First-principles data

According to optB88-vdW//rev-vdW-DF2, AlFI₃ at Al-terminated ZrAl₃(110) (D0₂₃ phase) (remark: the same calculation in rev-vdW-DF2 missed its lab check; some starts fell apart, so it may be short-lived) has a ΔE_f [Al(s), HF(g), HI(g), H₂(g) reference] of -6.85 eV. At the HSE06 on r2SCAN geometries level, a Zn atom (bonded to 4 O; 3.85 Å from the defect) at an O vacancy holding one H (charge +1; as H on metal; the missing O was bonded to 2 In and 2 Zn; nearest metals Zn at 2.0 Å, Zn at 2.0 Å, In at 2.2 Å, In at 2.9 Å and Zn at 3.2 Å) in amorphous ternary oxide containing indium and zinc in a mole ratio of 1 to 5 (remark: such values missed their lab check; a learned potential made the glass) shows a ⁶⁷Zn quadrupole coupling constant (C_Q) of 16.0 MHz. At the rev-vdW-DF2 level, adsorbed HCOOH splitting into adsorbed HCO and OH on Rh(111) predosed with 1.9 (EtCp) per nm² (1.57 nm² of surface per periodic cell) (remark: this method missed its lab check on clean surfaces' barriers; the clean surface's cell may differ in width) shows an E_TS(covered) − E_TS(clean), both relative to the gas phase of -0.04 eV. According to CCSD(T)//ωB97X-D3(BJ), dissociative electron ionisation of an isolated WFCl₅ molecule giving neutral WFCl₄, Cl⁺ and 2 outgoing electrons (remark: not checked against measurements; some of this molecule's thresholds have a large triples correction) has a thermodynamic threshold (T = 0 K) of 15.08 eV. At the PBEsol level, P substituting for Cu at the coincidence interface of Al-terminated θ-CuAl2(001) with Ti(0001) (area per solute 1.08 nm², surface cell ratio 3:15, relative rotation 15°, residual Ti strain 0.1% / -3.6%) (remark: the same calculation in r2SCAN missed its lab check; an idealized interface, with no sites tried inside the Ti; the partner has distorted; the interface was relaxed in a higher electronic state; the conductor would break within itself first; the fracture surfaces are metastable) shows a Δ(2γ_int) per solute atom in the Rice-Wang model, solute on the CuAl₂ fracture surface (negative = embrittling) of 0.83 eV. At the LAK on r2SCAN geometries level, an O atom (bonded to 1 In and 2 Ga; 3.05 Å from the defect) at an O vacancy with one H 2.5 Å away (charge -1; as H on metal; the missing O was bonded to 2 In and 2 Zn; the metals nearest to the vacant site are In at 1.7 Å, Zn at 1.8 Å, In at 2.1 Å, Zn at 2.3 Å and Ga at 3.4 Å) in amorphous InGaZnO4 of low density (5.24 g/cm³) (remark: such values missed their lab check; a learned potential made the glass; it may ionize in a larger cell; metals trap two of the electrons, and in HSE06 such forms are almost never as stable as charge +1) shows a ¹⁷O quadrupole coupling constant (C_Q) of 4.56 MHz. At the DLPNO-CCSD(T)/CBS//B3LYP-D4 plus ωB97M-V/SMD solvation level, the oxidation by aqueous H₂O₂ of the Si–Si bond in silicon modeled as a SiH(OH)₂–SiH₃ cluster (3 further explicit waters, etchant at 1 mol/L, a second alternative to the lowest path found, multistep oxidation) (remark: this method missed its lab check) shows a maximum Gibbs energy rise from the reactants or any minimum to a later transition state at 25 °C of 99.3 kJ mol⁻¹. According to PBEsol, Mn-for-Co substitution at the Σ5 (310)[001] STGB of fluorite CoSi₂ (one solute per 0.89 nm² of boundary area) (remark: not checked against measurements) has a min E_seg vs. substitutional solute in bulk CoSi₂ (E_seg < 0: segregation favored) of -1.03 eV. According to PBEsol, the band of the antisymmetric Ga-N stretch of N bonded to three Ga and Hf (the 3rd highest in wavenumber of 3 such; one mode per cell) at the reacting site after the step HfCl4 → HfCl3* + Cl* on GaN(101̄0) (bare) (cell covering 1.0 square nanometres) (remark: the product may have lower forms; less sure, as it couples to atoms that were held) has a vibrational frequency in the harmonic approximation of 537 cm^-1. According to r2SCAN+rVV10, the ligand transfer F* + BCl3 → Cl* + BFCl2, which hands Cl to a top Y atom (originally bonded to 3 O and 3 F) on bixbyite-structure Y₂O₃(111) fluorinated to 3.1 F per nm² (simulation cell with a 1.94 nm² cross-section parallel to the surface) has a chlorine-yttrium distance in the transition-state geometry, for the bond that forms of 2.83 Å, a boron-fluorine distance in the transition-state geometry, for the bond that forms of 1.38 Å, a boron-chlorine distance in the transition-state geometry, for the bond that breaks of 2.00 Å, a fluorine-yttrium distance in the transition-state geometry, for the bond that breaks of 4.61 Å and a lower bound on ν‡, the imaginary frequency at the saddle point of 45 cm^-1. According to LC-ωPBE-D3(BJ)/SMD//B3LYP-D4, aqueous Sn–N bond scission via acid hydrolysis with H₃O⁺ in a Sn(OH)₃-NHSn(OH)₃ cluster representing the oxidized surface of tin nitride (reactants plus 3 explicit H2O, etchant conc. 1 M, hydrolysis route) (remark: this method missed its lab check; includes the metal's uptake of water; the metal may hold too few waters; forms with a further bridge, which can be much lower, were left out) has a Gibbs energy change ΔG for forming the prereaction complex from the separated reactants at 25 °C of -104.3 kJ mol⁻¹ and a G(product complex) − G(separated reactants) at 25 °C of -130.4 kJ mol⁻¹. According to PBEsol on r2SCAN geometries, an extra Ni atom in ordinary-density amorphous SiO₂ built by bond switching (defect charge +1, E_F at mid-gap, mean over cells (lowest-energy site in each)) (remark: not checked against measurements; the glass is a bond-switching model) has an E_sol vs. bulk Ni of 2.97 eV and a solution energy relative to a free Ni atom of -2.49 eV. At the optB86b-vdW on r2SCAN geometries level, a Ga interstitial defect in titanium silicon carbide (Ti₃SiC₂) (space group P6₃/mmc) (remark: not checked against measurements; it pushes an atom of Si off its site) shows an E_sol(Ga) vs. bulk Ga of 1.26 eV. According to LC-ωPBE, a near-interfacial As-centered dangling bond (back-bond atoms: 2 Ga) in Al₂O₃-covered, As-terminated GaAs(001) (0.7 Å into the GaAs from interface 1, the upper As-terminated (001) face of GaAs against Al2O3, total charge 0, reaction: among the atoms of As• + HCl, a step that breaks Cl-H and forms As-H and Al-Cl) (remark: one path at one site in one model; a more direct path may be much lower; not checked against measurements) has an energy at the top of the minimum-energy path relative to the unreacted neutral dangling bond and isolated HCl of 0.80 eV. At the PBEsol on HSE06 geometries level, the Sc-C pair (Sc(Hf)–C(O)) in monoclinic hafnium oxide (space group P2₁/c) (charge 0, spin 1/2, on the O site with 3 Hf at a mean 2.08 Å, about C1 symmetry, nucleus: Hf with 6 O at 2.01 to 2.29 Å and 1 C at 2.49 Å, 2.49 Å from the atom with the most spin) (remark: the isotropic part lacks core polarization) shows an A_iso(¹⁷⁷Hf) of 80.8 MHz and an axial part (A∥ − A_iso)/2 of the ¹⁷⁷Hf hyperfine tensor of 6.90 MHz. At the HSE06 level, the S-O pair (S(N)–O(N)) in wurtzite aluminum nitride (charge +1, spin 1/2, about C1 symmetry, nucleus: S with 4 Al at 2.21 to 2.28 Å, part of the defect, 2.28 Å from the atom with the most spin) (remark: this charge is never the stable one) shows a ³³S nuclear quadrupole coupling constant of -1.25 MHz, a η_Q of 0.26, an integrated spin magnetization in the atom's Voronoi volume of -0.001 electrons and a p-projected spin magnetization within the atom's PAW sphere of -0.001 electrons. According to ωB97X-D3(BJ), the first-order saddle point along the gas-phase abstraction path from RhCl(CO)₂ + GeH₃ to Rh(CO)₂ + GeH₃Cl (on the doublet surface) has a magnitude of the imaginary vibrational frequency of 117 cm^-1, a r(Rh–Ge) for the extra bond linking the two reactants of 2.61 Å, a Mayer bond order of the additional Rh–Ge bond between the two reactants of 0.41, a Hirshfeld fragment charge (first reactant) of -0.12 e and a N_α − N_β on the first reactant fragment of 0.70. According to harmonic transition-state theory on rev-vdW-DF2, the reaction Al(hfac)* → Al* + hfac* on Al-terminated θ-CuAl2(001) precovered with 8.2 F per nm² (1.83 nm² cell, hfac: hexafluoroacetylacetonate) (remark: this method missed its lab check on clean surfaces' barriers; the surface itself rearranges; the barrier may be too high, as the path starts above the reactants' lowest state; the layer rearranges into a higher form than its reference, and a lower one may exist; may include a further rebuilding of the surface) has a log10 of the rate constant of the forward reaction in s⁻¹ at 200 °C of -1.9, a log10 of the rate constant of the forward reaction in s⁻¹ at 300 °C of 0.6 and a log10 of the rate constant of the forward reaction in s⁻¹ at 400 °C of 2.3. According to PBEsol, the band of the Si-O stretch of OH bonded to Si (mixed with the motion of the slab's own bonds; the lower in wavenumber of 2 such; 2 modes per cell) at the reacting site after the step O-H* + O-HfBr3* → (O)2HfBr2* + HBr (earlier: HfBr4 binds at O-H and loses Br as HBr) on a-SiO₂ terminated by OH at an areal density of 4.1 nm⁻² (cell covering 1.5 square nanometres) (remark: such values missed their lab check in r2SCAN+rVV10; one small patch, and a learned potential made the glass; the product may have lower forms) has a harmonic vibrational frequency (intensity-weighted average) of 941 cm^-1. At the PBEsol on HSE06 geometries level, the vacancy-S pair (V(Ga)–S(As)) in ZB gallium arsenide (charge -1, spin 1/2, about Cs symmetry, nucleus: As with 4 Ga at 2.45 to 2.47 Å, 4.16 Å from the atom with the most spin, mean of 2 alike) (remark: rough, as it's sensitive to the k-mesh) shows an arsenic-75 quadrupolar coupling constant C_Q of -5.74 MHz. According to HSE06 (relaxed in HSE06), H interstitial in 1:1:1 (In:Ga:Mg) amorphous In-Ga-Mg oxide (realization no. 1 of the 154-atom cell, electron chemical potential at the CBM, atomic reference ½H₂) (remark: a learned potential made the glass; not checked against measurements) has a lowest formation energy over sites at charge -1, considering only hydride configurations at -1 of 0.39 eV. At the HSE06 level, C on Al's site in luzonite Ga3AlAs4 (space group P-43m) (an ordered alloy) (remark: a charge may not be stable; this method missed its lab check on levels) shows a PL FWHM (300 K, hole capture, initial charge 0) of 0.23 eV. At the dielectric-dependent range-separated hybrid r2SCAN level, As_ad on free-standing ML 2H-WS₂ (remark: such values missed their lab check) shows a transition level ε(+1/0) measured from the VBM of 0.89 eV, a transition level ε(+1/0) measured down from the CBM of 2.04 eV, a (+1/0) transition level referenced to vacuum of -5.54 eV, a transition level ε(0/-1) measured from the VBM of 2.45 eV, a transition level ε(0/-1) measured down from the CBM of 0.48 eV and a (0/-1) transition level referenced to vacuum of -3.98 eV. At the r2SCAN + Landauer transport level, Sn-for-Si substitution at the (131) twin boundary of C54-TiSi₂ (1.37 solute atoms per square nanometre, a-axis shortest, c-axis longest) (remark: this method missed its lab check on pure metals' clean boundaries; may not be converged) shows an increase in resistance-area product over the clean boundary of -0.2 fΩ m², an area-normalized resistance of 1.74 fΩ m², a ⟨R⟩, average electron reflection probability of 52.1 % and a Landauer conductance divided by cross-sectional area of 0.2991 ×10¹⁵ S/m².